PET-OMat-S (machine-learned potential) run on Co4GaSn3 (space group Pmmm) finished: Voigt–Reuss–Hill shear modulus = 26.34 GPa, E_VRH = 73.93 GPa, Γ-point frequency of the computational cell's topmost phonon branch = 223.1 1/cm, VRH Poisson's ratio = 0.404, polycrystalline P-wave velocity = 4.194 km/s, polycrystalline shear wave velocity = 1.686 km/s
HSE run on Ga4SbAsBi2 (space group I-4) finished: Voigt–Reuss–Hill shear modulus = 32.30 GPa, E_VRH = 80.01 GPa, Γ-point frequency of the computational cell's topmost phonon branch = 238.8 1/cm, E_mix (ref. Ga2SbBi and Ga2AsBi, both I-42d) = 5.226 meV atom⁻¹, VRH Poisson's ratio = 0.238, polycrystalline P-wave velocity = 3.817 km/s
GGA-PBEsol run on InBiTe2 (space group R3m) finished: Voigt–Reuss–Hill shear modulus = 15.44 GPa, E_VRH = 39.80 GPa, single-crystal elastic constant C11 = 45.33 GPa, single-crystal elastic constant C12 = 19.51 GPa, single-crystal elastic constant C13 = 24.28 GPa, single-crystal elastic constant C33 = 60.73 GPa
PET-OMat-S (machine-learned potential) run on W3MoC4 (space group P-6m2) finished: Voigt–Reuss–Hill shear modulus = 255.3 GPa, E_VRH = 622.3 GPa, single-crystal elastic constant C11 = 674.0 GPa, single-crystal elastic constant C12 = 198.4 GPa, single-crystal elastic constant C13 = 172.4 GPa, single-crystal elastic constant C33 = 904.9 GPa
PET-OMAD-S (machine-learned potential) run on BeZnCd4Te6 (space group Cm) finished: Voigt–Reuss–Hill shear modulus = 16.96 GPa, E_VRH = 45.07 GPa, VRH Poisson's ratio = 0.329, polycrystalline P-wave velocity = 3.384 km/s, polycrystalline shear wave velocity = 1.710 km/s, Debye characteristic temperature from elastic data = 182.1 K
MACE-MPA-0 (machine-learned potential) run on HfZrMoCo (space group P4mm) finished: Voigt–Reuss–Hill shear modulus = 55.69 GPa, E_VRH = 149.3 GPa, single-crystal elastic constant C11 = 269.2 GPa, single-crystal elastic constant C12 = 127.1 GPa, single-crystal elastic constant C13 = 90.66 GPa, single-crystal elastic constant C33 = 254.6 GPa
MACE-MPA-0 (machine-learned potential) run on Sr2Zn4AlInSi2 (space group C2) finished: Voigt–Reuss–Hill shear modulus = 34.16 GPa, E_VRH = 84.97 GPa, Γ-point frequency of the computational cell's topmost phonon branch = 304.4 1/cm, E_mix (ref. SrZn2AlSi and SrZn2InSi, both Imm2) = 0.280 meV atom⁻¹, VRH Poisson's ratio = 0.243, polycrystalline P-wave velocity = 4.472 km/s
PET-MAD-S 1.6 (machine-learned potential) run on Zr3ScV4Ge4 (space group I4mm) finished: Voigt–Reuss–Hill shear modulus = 39.82 GPa, E_VRH = 108.3 GPa, single-crystal elastic constant C11 = 268.8 GPa, single-crystal elastic constant C12 = 35.96 GPa, single-crystal elastic constant C13 = 74.68 GPa, single-crystal elastic constant C33 = 255.7 GPa
PET-OMat-S (machine-learned potential) run on SrYSi4 (space group I-4m2) finished: Voigt–Reuss–Hill shear modulus = 26.85 GPa, E_VRH = 71.02 GPa, single-crystal elastic constant C11 = 84.83 GPa, single-crystal elastic constant C12 = 45.79 GPa, single-crystal elastic constant C13 = 52.31 GPa, single-crystal elastic constant C33 = 154.0 GPa
GGA-PBEsol run on chalcopyrite CuAlTe2 finished: Voigt–Reuss–Hill shear modulus = 25.37 GPa, E_VRH = 66.38 GPa, single-crystal elastic constant C11 = 79.87 GPa, single-crystal elastic constant C12 = 46.36 GPa, single-crystal elastic constant C13 = 47.09 GPa, single-crystal elastic constant C33 = 79.12 GPa
GGA-PBEsol run on FrNa2AsO4 (space group I-42m) finished: Voigt–Reuss–Hill shear modulus = 18.86 GPa, E_VRH = 49.43 GPa, single-crystal elastic constant C11 = 79.30 GPa, single-crystal elastic constant C12 = 35.32 GPa, single-crystal elastic constant C13 = 27.94 GPa
PET-OMAD-S (machine-learned potential) run on ScCu4Ga (space group Cmmm) finished: Voigt–Reuss–Hill shear modulus = 56.69 GPa, E_VRH = 146.8 GPa, VRH Poisson's ratio = 0.295, polycrystalline P-wave velocity = 5.147 km/s, polycrystalline shear wave velocity = 2.774 km/s, Debye characteristic temperature from elastic data = 383.9 K